Calculated properties

formula	symmetry	functional	non-SOC r2SCAN band gap [eV]
CsSb2F11	No. 14	r2SCAN	5.72